Relaxed structures from a DFT study of interstitial O near the interface of amorphous Al2O3 on amorphous InGaZnO4

They can include metastable forms and reference structures, such as a clean host or a free molecule. Learned potentials proposed many of the starting structures, and made any amorphous part.

A periodic cell (Al104Ga40In40O317Zn40, charge -1, net moment 1 μB), relaxed in HSE06:
541
Lattice="11 11 0 -11 11 0 0 0 25.6374" pbc="T T T"
O 7.639 9.657 0.01
O 5.311 6.905 0.082
O -3.43 9.46 0.218
O 0.238 9.902 0.225
O 0.215 20.889 0.237
Ga -2.722 3.736 0.289
Ga -2.718 14.727 0.263
In 2.514 3.855 0.447
In 2.576 14.96 0.501
O -5.315 7.213 0.636
Zn -4.128 11.214 0.617
Zn -7.47 11.512 0.649
Zn 6.918 11.304 0.662
Zn 3.512 11.57 0.651
Ga -5.446 16.184 0.956
O -2.019 16.292 1.003
Ga -5.323 5.329 1.052
O -2.085 5.319 1.07
In -0.111 6.106 1.114
In 3.427 7.369 1.073
In -7.439 7.53 1.058
O 1.317 7.703 1.115
In -1.605 9.058 1.056
O -5.183 14.185 1.116
In -0.04 17.12 1.104
O 1.393 18.696 1.101
In -1.726 19.978 1.102
O 5.815 14.231 1.168
O 3.827 16.409 1.291
O 3.724 5.259 1.381
O -1.942 2.67 1.604
Zn -0.036 2.874 1.642
O 7.126 8.08 1.571
O -7.689 9.801 1.589
O 3.304 9.848 1.559
O -7.962 13.165 1.623
O -1.94 13.665 1.586
Zn -0.031 13.881 1.62
O 0.349 0.949 1.72
O 0.381 11.945 1.731
O 3.053 13.221 1.653
Zn -9.576 9.633 1.8
Zn 1.446 9.655 1.806
O 0.832 4.494 2.209
O 0.911 15.476 2.176
O -5.213 11.274 2.289
O 5.813 11.272 2.355
O -1.306 7.497 2.511
O -2.165 10.519 2.513
O 8.766 10.532 2.517
Ga -5.205 13.093 2.537
O -1.217 18.453 2.501
Ga 5.759 13.112 2.555
O -4.648 16.544 2.681
O -4.64 5.574 2.837
Zn -2.5 16.776 2.848
Zn -2.579 5.8 2.942
O 4.295 7.72 2.962
O -6.718 7.709 3.07
Ga -0.601 11.258 3.113
Ga 10.341 11.266 3.077
In 4.237 9.891 3.415
Ga -8.148 13.025 3.429
Zn -2.169 2.859 3.506
O 0.464 9.71 3.514
In -6.739 9.886 3.458
Ga 2.82 13.02 3.45
Zn -2.145 13.819 3.5
O 0.415 20.726 3.493
O 1.221 6.77 3.741
O 1.132 17.713 3.743
In 6.204 7.425 3.821
O -3.84 13.022 3.771
O 7.127 13.081 3.787
O -6.394 13.676 3.848
Ga 1.388 4.911 3.949
Ga -0.179 7.94 3.919
O 4.581 13.671 3.888
Zn 4.982 15.68 3.942
Ga -0.193 18.956 3.939
Zn -5.973 15.735 3.962
Ga 1.355 15.873 3.967
In -3.613 10.901 4.122
In 7.334 10.941 4.133
O -8.084 11.36 4.145
O 2.905 11.36 4.166
O -1.684 15.519 4.218
O 1.652 3.022 4.343
O -1.726 4.541 4.264
In -5.006 7.334 4.266
Zn 2.928 18.109 4.317
Zn 3.053 7.106 4.425
O -4.977 9.392 4.392
O 1.607 14.013 4.354
O -0.896 1.456 4.468
O 5.945 9.405 4.54
O -0.888 12.438 4.489
O 3.239 5.163 4.586
O 3.216 16.162 4.582
O -3.025 17.92 4.776
O -3.135 6.9 4.961
Zn -9.391 10.192 5.035
O -8.027 8.845 5.141
Zn 1.681 10.097 5.083
O 3.144 8.854 5.175
O -4.791 15.181 5.446
O -2.271 10.089 5.519
O 8.718 10.104 5.48
Ga -5.305 13.398 5.465
Ga 5.721 13.457 5.494
O 6.158 15.262 5.504
Zn 0.122 2.983 5.641
O -0.431 8.076 5.69
Zn 0.131 13.972 5.681
O -0.383 19.143 5.722
O 5.274 6.783 5.803
O 0.832 4.906 5.852
In -2.789 5.017 5.943
O -4.445 11.874 5.916
O 0.852 15.935 5.909
In -2.791 16.043 5.857
O 6.691 11.998 5.968
O -5.973 6.86 6.114
In 2.773 4.046 6.37
In 2.793 15.086 6.412
In -2.409 19.229 6.407
In -2.384 8.229 6.512
In -1.189 11.516 6.497
In 9.772 11.557 6.463
In 4.719 8.577 6.59
O -6.85 13.345 6.576
O 4.178 13.393 6.597
Zn 0.207 6.517 6.715
O 0.843 10.709 6.731
O -10.195 10.752 6.726
Zn 0.246 17.577 6.71
In -7.126 8.334 6.944
O -1.249 2.607 7.041
Zn -8.241 11.966 7.117
Zn 2.773 11.993 7.074
O -1.216 13.574 7.057
O 1.496 2.544 7.179
O 4.324 10.56 7.202
O 1.521 13.56 7.188
O -1.691 6.32 7.347
O -6.845 10.426 7.301
Zn -5.363 16.421 7.258
O -1.7 17.375 7.289
Zn -5.376 5.426 7.377
O 1.513 7.609 7.647
O 6.89 8.824 7.582
O 1.704 18.728 7.629
In -4.602 10.839 7.661
In 6.451 10.96 7.707
O -3.558 15.427 7.7
O -3.593 4.425 7.778
O -3.957 8.822 7.784
Ga 0.836 9.28 7.944
Ga 0.817 20.35 7.946
O 4.028 4.535 7.954
O 3.993 15.534 8.047
O -2.545 11.437 8.144
O 8.492 11.429 8.17
In -2.885 13.576 8.482
In 8.118 13.583 8.51
Ga -6.549 13.754 8.534
O -4.89 12.91 8.648
Ga 4.427 13.74 8.579
O 4.292 8.332 8.714
O -0.857 9.129 8.717
O 6.114 12.928 8.716
O -0.855 20.119 8.712
In 0.256 3.048 8.81
In 0.254 14.022 8.822
Zn -2.489 5.541 9.007
O -6.799 8.356 9.032
Ga 3.923 10.194 9.033
Zn -2.513 16.551 8.954
O -7.64 12.209 9.122
O 3.373 12.171 9.071
O 5.988 6.125 9.193
Ga -7.096 10.256 9.191
O -5.07 6.134 9.27
Zn 2.421 7.468 9.313
O 2.073 9.778 9.29
O -9.01 9.819 9.362
O 0.002 1.149 9.615
O -1.565 3.816 9.63
In -4.687 8.162 9.643
In 6.296 8.163 9.58
O 0.019 12.106 9.587
O -1.565 14.84 9.605
Zn 2.254 18.625 9.585
O 5.729 10.353 9.742
O -5.279 10.401 9.777
O 1.69 3.954 9.977
In -1.588 10.926 9.979
In 9.432 10.935 10.01
O 1.665 14.923 10.022
Zn 1.743 11.496 10.13
O -2.666 7.081 10.232
Ga -0.984 7.92 10.175
Zn -9.287 11.559 10.183
O -2.688 18.118 10.186
Ga -1.011 18.936 10.179
Ga 4.777 5.332 10.329
O -6.457 14.483 10.338
Ga 4.694 16.313 10.348
O 0.5 6.932 10.415
O 4.504 14.453 10.391
O 0.485 17.949 10.411
Zn -4.82 12.25 10.548
Zn 6.157 12.213 10.587
O -2.871 12.511 10.577
O 8.112 12.474 10.607
O 3.329 6.515 10.667
O 3.223 17.454 10.762
Ga 2.887 3.09 11.154
Ga 2.85 14.049 11.209
O -1.246 9.382 11.344
O -1.235 20.391 11.357
In 1.192 5.378 11.588
In 1.183 16.349 11.617
In -1.811 2.839 11.727
O 2.195 12.425 11.721
O -8.789 12.498 11.75
In -1.79 13.859 11.729
O -5.104 8.499 11.947
O -7.617 9.385 11.872
O 3.389 9.373 11.899
O -5.549 5.943 12.014
O 5.487 5.957 11.992
Zn -3.449 6.274 11.97
Ga -6.769 7.534 11.984
Ga 4.244 7.556 11.977
O 5.906 8.517 11.956
Zn -3.444 17.295 11.965
O -0.043 3.704 12.178
O -5.723 12.232 12.223
O 5.284 12.219 12.266
O -0.044 14.709 12.258
O -2.846 4.526 12.419
Zn -5.998 10.348 12.414
O -2.868 15.536 12.387
O 2.862 4.359 12.454
Zn 4.976 10.343 12.471
O 2.836 15.295 12.528
O -0.856 12.107 12.81
O -0.825 1.159 12.859
Ga 1.003 1.335 13.124
Ga -1.198 8.926 13.127
Ga 0.971 12.253 13.082
O -2.705 7.75 13.224
O -2.695 18.761 13.217
Ga -1.198 19.939 13.15
Zn 4.354 4.974 13.437
Ga -8.704 9.131 13.363
Ga 2.284 9.095 13.364
Zn 4.369 15.914 13.433
O 3.31 7.313 13.517
O 0.552 8.254 13.455
O 3.288 18.367 13.524
O 0.559 19.297 13.466
O 0.591 5.595 13.668
Ga -5.068 13.066 13.687
Ga 5.955 13.05 13.727
O 0.571 16.632 13.656
Ga -4.316 8.434 13.764
Ga 6.693 8.443 13.773
O -3.219 13.197 13.776
O 7.809 13.202 13.822
Al 0.007 3.992 13.926
O -9.431 10.793 13.945
O 1.541 10.738 13.955
O -5.131 14.87 14.001
O 5.893 14.856 14.017
Al -3.234 15.068 14.049
Al -3.223 4.068 14.081
O -4.764 10.181 14.071
O 6.262 10.195 14.091
Al 0.075 14.998 14.051
O 1.052 13.55 14.332
O 1.049 2.659 14.377
O -1.497 9.928 14.614
O 9.491 9.938 14.634
Al 0.658 6.956 14.683
Al 0.647 17.987 14.683
In -1.698 12.067 14.787
In 9.315 12.062 14.832
O -1.543 14.806 14.832
O -1.506 3.866 14.865
O -3.512 16.58 15.038
O -3.521 5.573 15.06
O -7.89 9.231 15.131
O 3.12 9.206 15.114
O -5.246 7.604 15.226
O 5.753 7.603 15.224
Al -7.344 7.502 15.338
O 4.157 5.698 15.394
Al 3.671 7.498 15.35
O -5.69 12.457 15.364
O 5.333 12.455 15.402
O 4.141 16.694 15.358
O -0.794 7.213 15.625
O -0.793 18.245 15.648
Al 1.97 10.414 15.709
Al -9.038 10.452 15.692
Al -4.827 10.932 15.666
Al 6.201 10.932 15.695
Al -5.161 5.667 15.841
O 2.001 6.76 15.751
Al -5.14 16.675 15.836
O 1.989 17.765 15.754
O 3.084 3.432 15.908
O 3.092 14.398 15.869
Al 1.412 2.561 16.147
Al -2.357 6.479 16.088
Al -1.148 8.953 16.063
Al 1.423 13.517 16.09
O 0.683 15.263 16.109
Al 2.466 16.042 16.103
Al -2.363 17.495 16.08
Al -1.174 19.98 16.111
Al 2.512 5.085 16.197
O -3.186 11.308 16.205
O 7.836 11.309 16.248
O -8.752 12.025 16.328
O 2.254 11.995 16.329
O -0.452 1.891 16.443
O 0.724 4.288 16.44
O -2.793 8.241 16.387
O 8.179 8.246 16.368
O 0.482 9.622 16.409
O -0.455 12.867 16.439
Al -6.392 13.757 16.432
O 0.472 20.678 16.386
Al 4.595 13.737 16.467
Al -1.15 3.582 16.705
Al -1.157 14.566 16.653
O -5.468 9.746 16.793
O 5.536 9.752 16.791
O -5.221 15.08 16.775
O 5.751 15.084 16.8
Al -4.48 8.212 16.929
Al 6.499 8.216 16.943
O -2.077 5.131 17.223
O -2.901 13.778 17.22
O 8.085 13.793 17.239
O -2.061 16.123 17.186
O -7.043 7.66 17.297
O 4.01 7.674 17.346
O -4.34 6.385 17.365
O -4.323 17.379 17.366
Al -3.709 4.295 17.64
Al -3.686 15.286 17.617
O 2.725 10.141 17.67
O -8.275 10.165 17.69
Al -6.812 9.307 17.841
Al -3.093 12.13 17.765
Al 7.891 12.148 17.805
Al 4.218 9.338 17.883
O -6.689 12.916 17.935
O 2.523 16.21 17.871
O 2.619 5.265 17.964
O 4.276 12.902 17.974
O 1.54 2.546 18.135
Al 1.013 9.54 18.125
O 1.536 13.571 18.072
Al 0.977 20.582 18.094
Al 2.621 12.031 18.181
Al -8.363 12.053 18.166
Al 2.724 17.876 18.334
O -0.718 3.481 18.547
Al 1.126 4.337 18.515
Al 2.862 6.91 18.492
O -0.681 14.498 18.495
O -0.834 20.08 18.533
O 1.436 7.918 18.64
O -0.772 9.061 18.606
O -4.503 11.514 18.645
Al -0.109 12.779 18.644
Al 1.145 15.297 18.63
O 1.361 18.944 18.56
Al -0.114 1.786 18.709
O -4.27 8.482 18.71
O 6.747 8.497 18.715
O 6.482 11.545 18.672
O -1.664 11.784 18.732
O 0.878 11.197 18.824
O 9.327 11.793 18.762
O 0.086 5.745 18.871
O -10.137 11.187 18.86
O 0.109 16.735 18.885
Al -3.801 17.802 19.14
Al -1.549 5.036 19.241
Al -3.798 6.772 19.15
Al -1.551 16.027 19.211
O -3.544 4.73 19.345
Al -0.289 7.414 19.311
O -3.499 15.671 19.323
O -2.064 17.814 19.311
Al -0.318 18.421 19.263
O -2.067 6.824 19.369
Al -5.872 12.478 19.469
Al 5.09 12.465 19.521
O -6.457 9.332 19.624
O 4.564 9.474 19.605
Al -1.505 10.288 19.656
Al 9.448 10.273 19.653
Al -4.618 9.945 19.786
Al 6.338 9.934 19.825
O -7.641 11.863 19.884
O 3.442 17.742 19.948
O 3.298 11.852 19.953
O 3.544 6.748 20.128
O 1.814 4.258 20.332
O -5.068 6.379 20.338
O 1.864 15.245 20.342
O 6.028 6.321 20.368
O 0.441 12.913 20.444
O -4.992 13.762 20.444
O 0.413 1.875 20.496
O 7.971 10.146 20.52
O -3.002 10.151 20.491
O 5.94 13.815 20.464
Al -6.164 7.754 20.732
Al -10.066 11.161 20.739
Al 0.995 11.202 20.71
O -8.952 9.739 20.846
O 2.01 9.717 20.823
Al -4.794 15.567 20.771
Al 6.13 15.62 20.786
Al -7.26 10.441 20.937
O -5.424 11.321 20.878
O 5.6 11.368 20.932
O -1.242 15.711 20.947
O -1.232 4.693 20.967
O 0.116 7.435 21.037
Al 3.727 10.345 20.989
O 0.091 18.467 20.989
Al 2.926 5.416 21.081
O -0.563 10.403 21.087
Al 2.926 16.478 21.055
O -0.588 21.324 21.084
Al 4.969 7.485 21.239
O -4.799 8.766 21.441
Al 1.273 3.004 21.452
O 6.207 8.777 21.514
Al 1.287 14.002 21.47
O 4.357 4.484 21.614
O 4.354 15.595 21.65
Al 0.072 5.753 21.836
Al 1.675 8.162 21.795
Al -4.387 12.626 21.794
Al 6.563 12.682 21.819
Al 0.029 16.789 21.813
Al 1.64 19.159 21.77
O -7.392 8.248 21.994
O 3.596 8.431 22.098
Al -3.407 9.599 22.116
O 1.85 6.272 22.194
Al 7.587 9.638 22.166
O -2.747 13.337 22.232
O 8.232 13.35 22.238
O 1.803 17.283 22.153
O -3.833 4.864 22.299
O -3.825 15.841 22.318
Al -2.157 4.189 22.394
Al -2.14 15.212 22.401
O -10.038 11.403 22.547
O 1.018 11.46 22.523
O -8.354 13.401 22.479
O 2.67 13.475 22.512
O 0.459 3.976 22.646
O 0.419 14.98 22.628
O -7.159 10.915 22.741
O 3.889 10.96 22.793
Al -0.388 10.244 22.856
Al -6.885 14.279 22.867
Al 4.123 14.382 22.916
Al -0.428 21.2 22.878
O 5.117 6.666 22.981
O -1.945 9.064 22.969
O 9.041 9.052 22.999
O -3.996 11.089 22.989
O -1.215 5.92 23.105
O 7.013 11.132 23.059
O -5.426 13.308 23.095
O 5.6 13.436 23.137
O -1.257 16.945 23.086
O 0.744 8.857 23.276
Al -8.573 11.806 23.297
Al 2.475 11.863 23.301
O 0.74 19.826 23.272
O -5.982 6.473 23.611
Al -6.867 7.939 23.626
Al -4.444 5.765 23.7
Al -1.732 7.454 23.737
Al 4.166 7.983 23.729
Al -5.656 10.853 23.687
Al -4.484 16.831 23.67
Al 5.362 10.828 23.782
Al -2.304 12.709 23.838
Al 8.636 12.674 23.841
Al -1.78 18.448 23.798
O -1.708 3.525 24.189
O -3.431 7.164 24.171
O -5.637 9.149 24.221
O -1.01 11.525 24.158
O 9.964 11.528 24.168
O -1.695 14.526 24.182
Al 0.066 3.908 24.32
Al 0.094 14.905 24.319
O -3.469 18.171 24.283
O 5.363 9.151 24.395
O -6.957 14.486 24.63
O 4.032 14.493 24.682
O 2.773 7.968 24.765
O 2.818 19.084 24.755
Al 1 8.383 24.999
O -8.893 11.515 24.96
O 2.114 11.538 24.953
Al -5.29 13.638 24.962
Al 5.688 13.678 25.014
O -4.396 15.566 24.992
Al 1.011 19.4 25.011
O -4.344 4.619 25.092
O -3.509 12.947 25.141
O 0.966 5.106 25.219
O -0.766 7.655 25.215
Al -4.455 8.224 25.167
O -5.826 11.805 25.192
O 5.179 11.853 25.24
O 7.48 12.991 25.176
O 1.006 16.108 25.195
O -0.762 18.646 25.236
O 0.57 2.559 25.342
O 0.543 13.555 25.34
Al 6.55 8.193 25.446
Al 0.389 0.712 25.49
Al 0.412 11.733 25.489
